DFT-PBEsol gives Ge-doped tetragonal ZrO2 (P42/nmc) with 6.25% of the cation sites substituted (ε_xx = ε_yy = +1% referred to the polar phase's (001) plane, this phase's own lowest-energy orientation, one SQS realization, Zr30Ge2O64) (remark: the same calculation in r2SCAN+rVV10 missed its lab check; the tetragonal cell is distorted, and is tetragonal only on average) a mean strain-clamped static permittivity, electronic plus ionic of 32.0, an out-of-plane static dielectric constant (constant strain, c axis in plane) of 38.6, a minimum principal value of the static relative permittivity tensor at fixed strain of 19.8, an intermediate principal value of the clamped static dielectric tensor of 35.5 and a maximum principal static dielectric constant, strain-clamped of 40.7. r2SCAN+rVV10 on rescaled r2SCAN geometries gives migration of the hydrogen interstitial in Al2Pt [Fm-3m] (remark: not checked against measurements) an E_m (3D diffusion, without ZPE) of 0.24 eV. rev-vdW-DF2 predicts that NO-covered Ru/Si-terminated RuSi(110) in the CsCl structure (0.97 nm² of surface per periodic cell) (remark: not checked against measurements; at best metastable in rev-vdW-DF2; a forced packing, past saturation) has an average chemisorption or physisorption energy per adsorbate at 16.5 per nm², negative if bound of -0.74 eV. harmonic transition-state theory on r2SCAN+rVV10//rev-vdW-DF2 gives the reaction Al(CH3CH(CH2)CH3)3* + ScCp2Cl* → Al(CH3CH(CH2)CH3)3Cl* + ScCp2* on Al/Sc-terminated Al3Sc(111) (remark: the same calculation in rev-vdW-DF2 missed its lab check on barriers; the path may rise further; only an estimate, as no saddle converged) a log10 of the forward rate constant in site⁻¹ s⁻¹ at 200 °C and unit coverages of 5.2, a log10 of the forward rate constant in site⁻¹ s⁻¹ at 300 °C and unit coverages of 6.5, a log10 of the forward rate constant in site⁻¹ s⁻¹ at 400 °C and unit coverages of 7.5 and a base-10 logarithm of the per-site reverse rate constant in s⁻¹ at 300 °C and unit coverages of 10.9. DD-r2SCAN predicts that substitutional rhodium on the zirconium site (RhZr) in m-O2Zr (total magnetic moment 2 μB for q = +1 and 1 μB for q = 0) (remark: the host also self-traps holes; such values missed their lab check) has a free-to-bound emission linewidth at 0 K (hole capture in charge state 0) of 0.44 eV. HSE06 ΔSCF on r2SCAN+rVV10 geometries predicts that a surface F atom (bonded to Hf; 0.5 Å below the adsorbate-free surface's top heavy atom) beside intact adsorbed Mo(CO)6 on fluorinated monoclinic HfO2(-111), with 18.3 F per nm² (coverage 0.76 per nm²) (remark: its lab check passed, but had no case like this; the surface is metastable, as it has a lower form; a bond of the surface opens) has an E_B(F 1s) (adsorbate-free surface E_vac = 0, calibrated to one experimental line) of 691.08 eV. transition-state theory on optB88-vdW//r2SCAN+rVV10 predicts that the reaction O-H* + Ru(EtCp)2 → O-Ru(EtCp)* + EtCpH (Ru(EtCp)2 = bis(ethylcyclopentadienyl)ruthenium) at a full inhibitor layer of (dimethylamino)trimethylsilane (bound by SiMe3(NMe2) + H* → SiC3H9* + C2H7N; 3.9 per nm²), less one molecule per cell, on a-Ta2O5 with a surface OH coverage of 4.7 per nm² (1.27 nm² slab cell, gas phase at 10 Pa) (remark: not checked against measurements; crowded by its periodic images; one patch of a glass that a learned potential made; the slab has a lower form; with estimated vibrations) has a lg(r_net / s⁻¹) per site, competing pathways excluded, T = 150 °C of -20.7, a lg(r_net / s⁻¹) per site, competing pathways excluded, T = 250 °C of -17.2 and a lg(r_net / s⁻¹) per site, competing pathways excluded, T = 350 °C of -14.8. HSE06+rVV10 on r2SCAN+rVV10 geometries predicts that one Ag atom on a free-standing pristine ZrS2 monolayer with the octahedral 1T structure (remark: the same calculation in r2SCAN+rVV10 missed its lab check; may not be converged) has an energy at the penetration transition state, referenced to the free atom of 1.43 eV.